Simulation summary

Task: estimate the RPBE on r2SCAN geometries result for Au solute in WC (P-6m2) (rich limits from the elemental reference phases or the onset of spontaneous vacancy formation, neglecting secondary compound phases) (remark: not checked against measurements).
Answer: activation energy for interstitial diffusion at equilibrium under W-rich conditions, referenced to the most stable site 10.17 eV and activation energy for interstitial diffusion at equilibrium under C-rich conditions, referenced to the most stable site 10.58 eV

Task: estimate the RPBE on r2SCAN geometries result for Au solute in VN (P-6m2) (rich limits from the elemental reference phases or the onset of spontaneous vacancy formation, neglecting secondary compound phases) (remark: not checked against measurements).
Answer: activation energy for interstitial diffusion at equilibrium under V-rich conditions, referenced to the most stable site 8.87 eV and activation energy for interstitial diffusion at equilibrium under N-rich conditions, referenced to the most stable site 10.82 eV

Q: What does PBEsol on r2SCAN geometries give for dissolved Zr in WN (Pm-3m) (rich limits set by the pure elements or spontaneous vacancies, ignoring other compounds) (remark: not checked against measurements; this route is in doubt)?
A: The activation energy for interstitial diffusion at equilibrium under W-rich conditions, referenced to the most stable site is 6.56 eV and the activation energy for interstitial diffusion at equilibrium under N-rich conditions, referenced to the most stable site is 6.75 eV.

Task: estimate the optB86b-vdW on r2SCAN geometries result for dissolved Fe in MoC (P-6m2) (rich limits set by the pure elements or spontaneous vacancies, ignoring other compounds) (remark: not checked against measurements).
Answer: activation energy for interstitial diffusion at equilibrium under Mo-rich conditions, referenced to the most stable site 5.30 eV and activation energy for interstitial diffusion at equilibrium under C-rich conditions, referenced to the most stable site 5.75 eV

Q: What does optB86b-vdW on r2SCAN geometries give for dissolved Cd in Mo2C (Pbcn) (rich limits set by the pure elements or spontaneous vacancies, ignoring other compounds) (remark: not checked against measurements)?
A: The activation energy for interstitial diffusion at equilibrium under Mo-rich conditions, referenced to the most stable site is 5.13 eV and the activation energy for interstitial diffusion at equilibrium under C-rich conditions, referenced to the most stable site is 5.41 eV.

Q: What does optB86b-vdW on r2SCAN geometries give for dissolved Zn in IrO2 (P42/mnm) (rich limits set by the pure elements or spontaneous vacancies, ignoring other compounds) (remark: not checked against measurements; this route is in doubt)?
A: The activation energy for interstitial diffusion at equilibrium under Ir-rich conditions, referenced to the most stable site is 3.34 eV and the activation energy for interstitial diffusion at equilibrium under O-rich conditions, referenced to the most stable site is 6.18 eV.

Q: What does optB86b-vdW on r2SCAN geometries give for Zn solute in Ta4N5 (I4/m) (rich limits from the elemental reference phases or the onset of spontaneous vacancy formation, neglecting secondary compound phases) (remark: not checked against measurements)?
A: The activation energy for interstitial diffusion at equilibrium under Ta-rich conditions, referenced to the most stable site is 5.55 eV and the activation energy for interstitial diffusion at equilibrium under N-rich conditions, referenced to the most stable site is 6.83 eV.

Task: estimate the r2SCAN meta-GGA result for dissolved In in Nb4N3 (I4/mmm) (rich limits set by the pure elements or spontaneous vacancies, ignoring other compounds) (remark: not checked against measurements).
Answer: activation energy for interstitial diffusion at equilibrium under Nb-rich conditions, referenced to the most stable site 7.34 eV and activation energy for interstitial diffusion at equilibrium under N-rich conditions, referenced to the most stable site 8.97 eV